Simulation summary

Calculations on CaGa2I6 (R3, rhombohedral) with r2SCAN+rVV10 shifted to the HSE06 gap yield a refractive index at long wavelengths of 2.11, an electronic permittivity of 4.45, a refractive index at 589 nm of 2.21, a birefringence at long wavelengths of 0.078, a birefringence at 589 nm of 0.060 and a Abbe number of 14.
Calculations on NbSbF10 (P-1, triclinic) with r2SCAN+rVV10 shifted to the HSE06 gap yield a refractive index at long wavelengths of 1.51, an electronic permittivity of 2.30, a refractive index at 589 nm of 1.53, a birefringence at long wavelengths of 0.048, a birefringence at 589 nm of 0.051 and a Abbe number of 64.
Calculations on CsTlV2Br8 (R-3, rhombohedral) with r2SCAN+U+rVV10 shifted to the HSE06 gap yield a refractive index at long wavelengths of 1.88, an electronic permittivity of 3.52, a refractive index at 589 nm of 1.95, a birefringence at long wavelengths of 0.008, a birefringence at 589 nm of 0.012 and a Abbe number of 12.
With r2SCAN shifted to the HSE06 gap, we obtain for NaNdSiS4 (P21/m, monoclinic) a refractive index at long wavelengths of 2.21, an electronic permittivity of 4.89, a refractive index at 589 nm of 2.30, a birefringence at long wavelengths of 0.065, a birefringence at 589 nm of 0.078 and a Abbe number of 19.
With r2SCAN shifted to the HSE06 gap, we obtain for Bi6ZnO4(AsO4)4 (P1) a refractive index at long wavelengths of 2.08, an electronic permittivity of 4.32, a refractive index at 589 nm of 2.13, a birefringence at long wavelengths of 0.036, a birefringence at 589 nm of 0.040 and a Abbe number of 28.
With r2SCAN shifted to the HSE06 gap, we obtain for Y4Al4O11 (P1, triclinic) a refractive index at long wavelengths of 2.11, an electronic permittivity of 4.44, a refractive index at 589 nm of 2.21, a birefringence at long wavelengths of 0.107, a birefringence at 589 nm of 0.180 and a Abbe number of 11.
With r2SCAN+rVV10 shifted to the HSE06 gap, we obtain for NaTlIn2Br4 (P2/m) a refractive index at long wavelengths of 2.23, an electronic permittivity of 4.97, a refractive index at 589 nm of 2.47, a birefringence at long wavelengths of 0.031, a birefringence at 589 nm of 0.029 and an onset of direct absorption at 1 per μm of 2.01 eV.
Calculations on TeSe2 (P1) with r2SCAN+rVV10 shifted to the HSE06 gap yield a refractive index at long wavelengths of 3.87, an electronic permittivity of 15.0, a refractive index at 589 nm of 4.58, a birefringence at long wavelengths of 0.670, a birefringence at 589 nm of 1.415 and an onset of direct absorption at 1 per μm of 1.15 eV.
With r2SCAN+rVV10 shifted to the HSE06 gap, we obtain for Ba6Bi2SbAs (P21/c) a refractive index at long wavelengths of 2.91, an electronic permittivity of 8.49, a refractive index at 589 nm of 3.89, a birefringence at long wavelengths of 0.097, a birefringence at 589 nm of 0.230 and an onset of direct absorption at 1 per μm of 1.27 eV.
Calculations on BaVF7 (P21/m, monoclinic) with r2SCAN shifted to the HSE06 gap yield a refractive index at long wavelengths of 1.71, an electronic permittivity of 2.93, a refractive index at 589 nm of 1.75, a birefringence at long wavelengths of 0.017, a birefringence at 589 nm of 0.018 and a Abbe number of 29.
With r2SCAN+rVV10 shifted to the HSE06 gap, we obtain for C4H14MnN8O6 (P-1, triclinic) a refractive index at long wavelengths of 1.73, an electronic permittivity of 2.98, a refractive index at 589 nm of 1.87, a birefringence at long wavelengths of 0.541, a birefringence at 589 nm of 0.766 and an onset of direct absorption at 1 per μm of 2.18 eV.
With r2SCAN+rVV10 shifted to the HSE06 gap, we obtain for C6H16Cl2GeP2 (C2/c) a refractive index at long wavelengths of 1.83, an electronic permittivity of 3.36, a refractive index at 589 nm of 1.88, a birefringence at long wavelengths of 0.076, a birefringence at 589 nm of 0.088 and a Abbe number of 27.